First-principles data

Within MACE-MPA-0 (machine-learned potential), MoNiTiW (F-43m, No. 216) is found to have a Hill shear modulus of 62.94 GPa, a Young's modulus (Voigt–Reuss–Hill average) of 172.0 GPa, a second-order elastic constant C11 of 272.7 GPa, a second-order elastic constant C12 of 185.7 GPa, a second-order elastic constant C44 of 80.63 GPa and a Poisson's ratio (Voigt–Reuss–Hill average) of 0.366. Within DFT (PBEsol), CsCl-type rhodium aluminide is found to have a theoretical density of 8.216 g/cm^3, a mean NN distance of 2.574 Å, an a of 2.972 Å and an average distance from Rh to its 8 nearest neighbors of 2.574 Å. In experiments on it, the density is 8.1 g/cm³ (X-ray) and a = 2.98 Å (CsCl type).